First-principles data

Ac₂TiN₃H (Immm) by r2SCAN shifted to the HSE06 gap → refractive index at long wavelengths 3.09, electronic permittivity 9.56, refractive index at 589 nm 3.61, birefringence at long wavelengths 0.515, birefringence at 589 nm 0.932, onset of direct absorption at 1 per μm 0.87 eV
FePO₄·H₂O (C2/c) by r2SCAN+U shifted to the HSE06 gap → refractive index at long wavelengths 1.78, electronic permittivity 3.17, refractive index at 589 nm 1.83, birefringence at long wavelengths 0.198, birefringence at 589 nm 0.237, Abbe number 18
HoMoO₄F (P2₁/c) by r2SCAN shifted to the HSE06 gap → refractive index at long wavelengths 1.96, electronic permittivity 3.84, refractive index at 589 nm 2.00, birefringence at long wavelengths 0.068, birefringence at 589 nm 0.075, Abbe number 31
CsNaTiO₃ (Cmcm) by r2SCAN shifted to the HSE06 gap → refractive index at long wavelengths 1.86, electronic permittivity 3.45, refractive index at 589 nm 1.89, birefringence at long wavelengths 0.092, birefringence at 589 nm 0.098, Abbe number 36
C₈H₈N₂ (P2₁2₁2₁) by r2SCAN+rVV10 shifted to the HSE06 gap → refractive index at long wavelengths 1.83, electronic permittivity 3.36, refractive index at 589 nm 1.90, birefringence at long wavelengths 0.248, birefringence at 589 nm 0.288, Abbe number 17
Ac2MgVO6 (R-3) by r2SCAN+U shifted to the HSE06 gap → refractive index at long wavelengths 2.13, electronic permittivity 4.55, refractive index at 589 nm 2.22, birefringence at long wavelengths 0.010, birefringence at 589 nm 0.032, Abbe number 10
VHBr4 (C2/c) by r2SCAN+U+rVV10 shifted to the HSE06 gap → refractive index at long wavelengths 1.96, electronic permittivity 3.82, refractive index at 589 nm 2.09, birefringence at long wavelengths 0.125, birefringence at 589 nm 0.212, onset of direct absorption at 1 per μm 2.43 eV
Rb₄ZrS₄ (P4₂/nmc) by r2SCAN+rVV10 shifted to the HSE06 gap → refractive index at long wavelengths 1.90, electronic permittivity 3.62, refractive index at 589 nm 1.98, birefringence at long wavelengths 0.014, birefringence at 589 nm 0.017, Abbe number 17
C7H7ClN2O3 (C2/c) by r2SCAN+rVV10 shifted to the HSE06 gap → refractive index at long wavelengths 1.80, electronic permittivity 3.22, refractive index at 589 nm 1.86, birefringence at long wavelengths 0.396, birefringence at 589 nm 0.450, Abbe number 14
Bi₂TeO₅ (P2₁/c) by r2SCAN shifted to the HSE06 gap → refractive index at long wavelengths 2.29, electronic permittivity 5.24, refractive index at 589 nm 2.40, birefringence at long wavelengths 0.107, birefringence at 589 nm 0.136, Abbe number 14 [experiment: Bi2TeO5 (smirnite, Aem2): refractive index 2.36 (at 589 nm, middle principal value)]
Li₃Ca₂MoO₆ (C2/m) by r2SCAN+U shifted to the HSE06 gap → refractive index at long wavelengths 2.00, electronic permittivity 4.02, refractive index at 589 nm 2.05, birefringence at long wavelengths 0.094, birefringence at 589 nm 0.070, onset of direct absorption at 1 per μm 2.06 eV
Ca₂OsO₆ (P4₂/mnm) by r2SCAN shifted to the HSE06 gap → refractive index at long wavelengths 2.46, electronic permittivity 6.03, refractive index at 589 nm 2.85, birefringence at long wavelengths 0.060, birefringence at 589 nm 0.178, onset of direct absorption at 1 per μm 2.32 eV
TlCuMn₂Cl₈ (P-3) by r2SCAN+U+rVV10 shifted to the HSE06 gap → refractive index at long wavelengths 2.84, electronic permittivity 8.09, refractive index at 589 nm 1.49, birefringence at long wavelengths 0.306, birefringence at 589 nm 0.018, onset of direct absorption at 1 per μm 0.94 eV
C₁₂H₁₆N₆O₂ (C2/c) by r2SCAN+rVV10 shifted to the HSE06 gap → refractive index at long wavelengths 1.75, electronic permittivity 3.06, refractive index at 589 nm 1.81, birefringence at long wavelengths 0.433, birefringence at 589 nm 0.521, Abbe number 16
Tl₂Cd(TeO₃)₂ (C2/m) by r2SCAN+rVV10 shifted to the HSE06 gap → refractive index at long wavelengths 2.24, electronic permittivity 5.00, refractive index at 589 nm 2.36, birefringence at long wavelengths 0.139, birefringence at 589 nm 0.174, onset of direct absorption at 1 per μm 2.96 eV
YTeAt (Pmmn) by r2SCAN+rVV10 shifted to the HSE06 gap → refractive index at long wavelengths 2.54, electronic permittivity 6.46, refractive index at 589 nm 2.85, birefringence at long wavelengths 0.165, birefringence at 589 nm 0.335, onset of direct absorption at 1 per μm 2.69 eV
Sc4C3 (I-43d) by r2SCAN shifted to the HSE06 gap → refractive index at long wavelengths 3.76, electronic permittivity 14.2, refractive index at 589 nm 4.37, onset of direct absorption at 1 per μm 1.01 eV, computed onset above band gap 0.01 eV, onset of direct absorption at 10 per μm 1.73 eV
Cs₃AsCl₆ (P2₁/c) by r2SCAN+rVV10 shifted to the HSE06 gap → refractive index at long wavelengths 1.81, electronic permittivity 3.27, refractive index at 589 nm 1.86, birefringence at long wavelengths 0.013, birefringence at 589 nm 0.015, Abbe number 20
CaAgBr₄ (P2₁/c) by r2SCAN+rVV10 shifted to the HSE06 gap → refractive index at long wavelengths 2.36, electronic permittivity 5.59, refractive index at 589 nm 2.29, birefringence at long wavelengths 0.280, birefringence at 589 nm 0.651, onset of direct absorption at 1 per μm 1.25 eV
K₂(OH)Cl (P2₁/m) by r2SCAN shifted to the HSE06 gap → refractive index at long wavelengths 1.52, electronic permittivity 2.31, refractive index at 589 nm 1.53, birefringence at long wavelengths 0.009, birefringence at 589 nm 0.008, Abbe number 53
AgIn2SbTe2 (Cmc21) by r2SCAN+rVV10 shifted to the HSE06 gap → refractive index at long wavelengths 3.54, electronic permittivity 12.5, refractive index at 589 nm 3.51, birefringence at long wavelengths 0.391, birefringence at 589 nm 0.708, onset of direct absorption at 1 per μm 0.58 eV
LaFeN3 (C2/m) by r2SCAN shifted to the HSE06 gap → refractive index at long wavelengths 3.01, electronic permittivity 9.08, refractive index at 589 nm 4.11, birefringence at long wavelengths 1.171, birefringence at 589 nm 2.311, onset of direct absorption at 1 per μm 1.79 eV
TlTaOI₄ (C2) by r2SCAN+rVV10 shifted to the HSE06 gap → refractive index at long wavelengths 2.70, electronic permittivity 7.27, refractive index at 589 nm 3.57, birefringence at long wavelengths 0.405, birefringence at 589 nm 1.168, onset of direct absorption at 1 per μm 1.65 eV
LaCeBr₆ (P-6) by r2SCAN+U shifted to the HSE06 gap → refractive index at long wavelengths 1.90, electronic permittivity 3.62, refractive index at 589 nm 1.94, birefringence at long wavelengths 0.049, birefringence at 589 nm 0.053, Abbe number 38
CaFe2O(BO3)2 (R32) by r2SCAN+U shifted to the HSE06 gap → refractive index at long wavelengths 1.69, electronic permittivity 2.87, refractive index at 589 nm 1.73, birefringence at long wavelengths 0.092, birefringence at 589 nm 0.113, Abbe number 26
Ba3LaInS6 (R-3c) by r2SCAN+rVV10 shifted to the HSE06 gap → refractive index at long wavelengths 2.33, electronic permittivity 5.45, refractive index at 589 nm 2.46, birefringence at long wavelengths 0.067, birefringence at 589 nm 0.081, Abbe number 14
Gd2Zr2O7 (P21/c) by r2SCAN shifted to the HSE06 gap → refractive index at long wavelengths 2.03, electronic permittivity 4.12, refractive index at 589 nm 2.07, birefringence at long wavelengths 0.032, birefringence at 589 nm 0.034, Abbe number 40
Rb₂CuHgCl₆ (I4/mmm) by r2SCAN+rVV10 shifted to the HSE06 gap → refractive index at long wavelengths 1.99, electronic permittivity 3.96, refractive index at 589 nm 2.36, birefringence at long wavelengths 0.081, birefringence at 589 nm 0.344, onset of direct absorption at 1 per μm 2.19 eV
CuCo₂FeCr₈S₁₆ (R3m) by r2SCAN shifted to the HSE06 gap → refractive index at long wavelengths 3.31, electronic permittivity 11.0, refractive index at 589 nm 3.20, birefringence at long wavelengths 0.035, birefringence at 589 nm 0.415, onset of direct absorption at 1 per μm 1.37 eV
CuMgScSe₃ (Cmcm) by r2SCAN shifted to the HSE06 gap → refractive index at long wavelengths 2.92, electronic permittivity 8.55, refractive index at 589 nm 3.37, birefringence at long wavelengths 0.060, birefringence at 589 nm 0.139, onset of direct absorption at 1 per μm 1.66 eV
CaAlPaO₅ (C2/c) by r2SCAN shifted to the HSE06 gap → refractive index at long wavelengths 1.82, electronic permittivity 3.30, refractive index at 589 nm 1.84, birefringence at long wavelengths 0.039, birefringence at 589 nm 0.040, Abbe number 46
Rb₃Na₂CuP₂ (P6₃/mmc) by r2SCAN+rVV10 shifted to the HSE06 gap → refractive index at long wavelengths 2.42, electronic permittivity 5.87, refractive index at 589 nm 3.07, birefringence at long wavelengths 0.303, birefringence at 589 nm 0.669, onset of direct absorption at 1 per μm 1.65 eV